DFT results

* Cu₂LaSe₄Tl₃ in C2/m, #12: r2SCAN+rVV10 magnetic moment per atom 0.00 μ_B/atom